Simulation summary

amorphous InGaZnO4, O atom (bonded to 1 In, 1 Ga and 1 Zn; 3.46 Å from the defect) at an O vacancy (charge 0; the missing O was bonded to 2 Ga and 1 Zn; nearest metals Ga at 1.6 Å, Zn at 1.6 Å, Ga at 1.7 Å, Zn at 3.1 Å and In at 3.3 Å) | r2SCAN (remark: such values missed their lab check; a learned potential made the glass) | ¹⁷O NMR quadrupolar coupling parameter C_Q: 4.19 MHz | EFG asymmetry parameter η: 0.27